First-principles data

DFT-r2SCAN predicts that tetragonal cesium silver osmium oxide CsAgOsO4 (space group I-4) has a directionally averaged hole effective mass (harmonic mean) of 3.325 m0.
r2SCAN+rVV10 gives Ba3Hf2PbO9 (space group P-3m1) (remark: doubtful) a directionally averaged hole effective mass (harmonic mean) of 1.240 m0.
optB88-vdW gives monoclinic barium copper bismuth telluride BaCuBiTe3 (space group P21/m) a directionally averaged hole effective mass (harmonic mean) of 0.860 m0.
SCAN+rVV10 predicts that Mg2ZrO4 (space group C2/m) has a directionally averaged hole effective mass (harmonic mean) of 0.984 m0.